DFT results

Compound  Space group  Functional  Remark  Result
CsKAu2F8  Imm2  PBEsol  -  computed E_gap 2.51 eV
SrPtZn2Ga  Imm2  HSE06  without LO-TO splitting  highest-frequency Γ mode without LO–TO splitting 184 1/cm